Calculated properties

Al2MgO4 spinel (Fd-3m) by r²SCAN+D3 -> formation energy -3.30 eV per atom; vs expt.: formation enthalpy = -2299.1 kJ/mol, or -3.4041 eV/atom (298.15 K, oxide melt solution calorimetry)
cubic Hf3N4 (I-43d) by revPBE -> formation energy -1.34 eV per atom
orthorhombic IrSi by DFT-PBE -> formation energy -0.68 eV per atom; vs expt.: formation enthalpy = -134 kJ/mol (298 K)
1T-Te2Ti by r²SCAN, corrected for spin-orbit coupling -> formation energy -0.82 eV per atom; vs expt.: formation enthalpy = -50.9 kcal/mol